Simulation summary

| Crystal | System | Method | Remark | Zero-point vibrational contribution to the energy of reaction to the separated products [eV] |
|---|---|---|---|---|
| otherwise H-covered 2×1 Si(001) under an in-plane strain of −3.0% | reaction Cl* + H* → HCl(g) (recombinative desorption) at neighbouring atoms of two dimers in one row (Si-Cl and Si-H), slab model with a 2.22 nm² lateral cell | r2SCAN+rVV10 | a state with two lone dangling bonds may have a lower, spin-polarized form | -0.08 |